Calculated properties

The (11-20) surface of Co4NiCu [P3m1] (7.4 Å film) was studied in SOGGA, where its calculated band gap equals 0.00 eV. rhombohedral Ge5Si4C [R3m, No. 160] was studied in hybrid DFT (HSE06), where its calculated band gap equals 0.00 eV. tetragonal SrCuZnGe2(100) surface [P4/nmm, No. 129] (8.6 Å film) was studied in HSE03, where its calculated band gap equals 0.00 eV. Within DFT (PBEsol), orthorhombic TlTaSe3(010) surface [Pnma, No. 62] (3.6 Å film) is found to have a calculated band gap of 0.84 eV. monoclinic Sc6GeTe5(010) surface [C2/m, No. 12] (12.2 Å film) was studied in hybrid DFT (HSE06), where its calculated band gap equals 0.00 eV. tetragonal Ag2AlBSe4(100) surface [I-4, No. 82] (5.8 Å film) was studied in hybrid DFT (HSE06), where its calculated band gap equals 2.26 eV. Within hybrid DFT (HSE06), a (110) film of Sr4ZnIn (about 8 Å thick, with Cd for the outermost In) is found to have a calculated band gap of 0.00 eV. Within hybrid DFT (HSE06), orthorhombic Pt3Ni(110) surface [Pmmm, No. 47] (6.6 Å film) is found to have a calculated band gap of 0.00 eV. Within hybrid DFT (HSE06), tetragonal Ca4Mg(110) surface [P-42_1c, No. 114] (9.9 Å film) is found to have a calculated band gap of 0.00 eV. Within hybrid DFT (HSE06), Hf3Cu4Ge2 [P-62m] is found to have a calculated band gap of 0.00 eV. monoclinic Pb4SnSe3Te2 [Cm, No. 8] was studied in hybrid DFT (HSE06), where its calculated band gap equals 0.55 eV. WRu12 [Im-3] was studied in DFT (PBEsol), where its calculated band gap equals 0.00 eV.